r2SCAN+rVV10 gives ZrO₂ (polar orthorhombic Pca2₁) doped with Cd on 9.38% of the cation sublattice and charge-balanced by vacancies on 4.69% of O sites (zero pressure, one Zr₂₉Cd₃O₆₁ SQS) (remark: not checked against measurements; the polar phase is strongly distorted) a lattice constant a of 5.238 Å, a b-axis lattice constant of 5.087 Å and a lattice constant c of 5.138 Å.
r²SCAN gives γ-Nb4N3 in I4/mmm an a of 4.396 Å and a lattice parameter c of 8.615 Å. When it is measured, a = 4.382, c = 8.632 Å (tetragonal ordered).
LDA gives perovskite SrTiO3 with 1 Ba for Sr in 4 formula units ((001) film at 0% biaxial strain, space group Pm, pseudocubic axes a ≤ b) (remark: not checked against measurements; for one orientation of the dopants; its symmetry isn't settled) an a of 3.879 Å, a b-axis length of 3.879 Å, a lattice parameter c of 3.878 Å, a cell volume divided by the number of formula units of 58.36 Å^3 and a mean metal–anion–metal bridging angle between octahedra of 176.8 degrees.
LDA predicts that wurtzite ZnO co-doped with Li (25% of cation sites) and In (25% of cation sites) (zero pressure, one Zn₂₄Li₁₂In₁₂O₄₈ SQS) (remark: not checked against measurements) has a lattice constant a of 3.274 Å and a lattice constant c of 5.052 Å.
GGA-PBEsol gives wurtzite Al0.67Sc0.33N with Lu on 12.5% of the cation sites (stress-free, one quasi-random Al26Sc16Lu6N48 cell) (remark: not checked against measurements) a lattice constant a of 3.366 Å and a lattice constant c of 4.925 Å.
r2SCAN+rVV10 predicts that rutile TiO2 with 1 Sr for Ti and 2 F for O in 8 formula units (lowest arrangement found, stress-free, space group Imm2, the ideal rutile cell's axes a ≤ b) (remark: not checked against measurements) has an a of 4.928 Å, a b-axis length of 4.928 Å, a lattice parameter c of 2.997 Å, a cell volume divided by the number of formula units of 35.89 Å^3 and a maximum deviation of the cell angles from 90° of 9.6 degrees.
r²SCAN gives polar orthorhombic Hf₀.₅Zr₀.₅O₂ (space group Pca2_1) with 6.25% of the cations replaced by V and 3.12% of the anions replaced by N (zero pressure, one Hf₁₅Zr₁₅V₂O₆₂N₂ SQS) (remark: not checked against measurements) a lattice constant a of 5.288 Å, a b-axis lattice constant of 5.032 Å and a lattice constant c of 5.070 Å.
LDA predicts that AlN, layered hexagonal, buckling suppressed by constraint, Gd dopant on 33.3% of cation sites (in-plane lattice fixed to that of wurtzite (0001) at +2% biaxial strain, one Al₃₂Gd₁₆N₄₈ special quasirandom structure) (remark: not checked against measurements) has a lattice constant a of 3.393 Å and a lattice constant c of 4.769 Å.